Crystal, Symmetry, Functional, ΔE_f [eV atom⁻¹], experimental value
Ni2HfGe, #194, r²SCAN, -0.6, -
SrPd2Ag2Al, #65, r²SCAN, -0.5, -
Hf4Ru5In, #123, r²SCAN, -0.7, -
ZnInAlTe2Se2, #1, r2SCAN+rVV10, -0.7, -
ScCo4Sb2, P42/mnm, r²SCAN, -0.1, -
CoIrGa2, #123, r²SCAN, -0.3, -
NaIrTl2H6, #164, r²SCAN, -0.1, -
K2NaNpCl6, #14, r2SCAN+U, -2.3, -
SrCuSn3, #63, r²SCAN, -0.4, -
Bi3S4, #166, r2SCAN+rVV10, -0.3, -
Y4NiB14, #128, r²SCAN, -0.7, -
CH3KO4S, #14, r2SCAN+rVV10, -1.2, -
Cs2CuFeBr6, #139, r2SCAN+U+rVV10, -1.2, -
Ba2GaUO6, #225, r2SCAN+U, -3.2, -
FrPuO4, P4/mmm, r2SCAN+U, -2.3, -
C2H8CuMoN2O4, #14, r2SCAN+rVV10, -0.7, -
Y2CoAl8, P4/mmm, r²SCAN, -0.4, -
Al2BiSb, #122, r2SCAN+rVV10, -0.1, -
ZrPd6Zn, #123, r²SCAN, -0.6, -
LaIrInGa4, #123, r²SCAN, -0.6, -
CsScSe4, #125, r2SCAN+rVV10, -1.2, -
Zn2P2S6, #2, r2SCAN+rVV10, -0.5, -
Li2SeCl6, #148, r2SCAN+rVV10, -1.2, -
Er9Fe10Ge10, #71, r²SCAN, -0.6, -
C6H4N4S3, #14, r2SCAN+rVV10, 0.2, -
La2VPt3Si4, #115, r²SCAN, -1.1, -
Ba3Al2Bi4, C2/c, r2SCAN+rVV10, -0.8, -
KNiVO4·H2O, #31, r2SCAN+U, -1.8, -
C15H13ClO4, P-1, r2SCAN+rVV10, -0.3, -
alpha-NaOH, -, r2SCAN+rVV10, -1.5, "formation enthalpy -425 kJ/mol, or -1.47 eV/atom (rhombic, 298 K)"
BaNiPdSn2, #119, r²SCAN, -0.5, -
aplowite CoSO4·4H2O, -, r2SCAN+U+rVV10, -1.3, -